| crystal | system | theory | remark | result |
|---|---|---|---|---|
| Si(110), with one H on each top Si atom | band of the antisymmetric Hf-Cl stretch of Cl bonded to Hf (2 modes per cell) at the reacting site after the step Si-H* + HfCl4 → Si-HfCl3* + HCl, 1.3 nm² cell | GGA-PBEsol | not checked against measurements; the product may have lower forms | per-cell infrared absorption intensity for light polarized normal to the surface 1.7 km/mol |
| hydroxylated (101) face of α-cristobalite SiO2 with 4.9 OH nm⁻² present as single silanols | band of the skeletal bend at CH bonded to two C and Hf (mixed with the skeletal bend at Hf bonded to five C, two N and O; bend of CH bonded to two C and Hf; the higher in wavenumber of 2 such; 2 modes per cell) at the reacting site before the step O-Hf(C5H5)(NMe2)2* → O-HfH(C5H5)(NMe2)* + MeN=CH2 (earlier: HfCp(NMe2)3 binds at O-H and loses NMe2 as HNMe2), 1.6 nm² cell | GGA-PBEsol | not checked against measurements; rough, from few k-points | integrated IR absorption intensity per cell, summed over both in-plane polarisations 2.1 km/mol |